DFT results

PET-MAD-S 1.6 (machine-learned potential) predicts that Al2B4As3Sb3 [P3m1, #156] has a compression modulus of 90 GPa. PET-OMat-S+D3(BJ) (machine-learned potential) gives MgLuNS [P4/mmm, #123] a compression modulus of 124 GPa.